DFT results

compound; symmetry; case; method; remark; electron affinity (EA) [eV]
MgCN₂ (112̄0) surface; R3̄m; t_film = 4.9 Å; BLYP; -; 1.84
CsC; Pnma; (010) surface, 9.8 Å film; DFT (r2SCAN); doubtful: the cells may differ in a second way, such as a distortion that only some of them made, so their differences needn't come from the stated change; 0.32